With LC-ωPBE-D3(BJ)/SMD//B3LYP-D4, we obtain for Hf-O cleavage by aqueous acetic acid in a Hf(OH)3-OHf(OH)3 cluster representing HfO2 (explicit solvation by 3 further H2O, 1 mol dm⁻³ etchant, mechanism in which the metal first coordinates the new ligand) (remark: this method missed its lab check; includes the metal's uptake of water; the metal may hold too few waters; forms with a further bridge, which can be much lower, were left out) a Gibbs energy of the first transition state relative to the separated reactants (Hf-O forms, 25 °C) of -83.5 kJ/mol.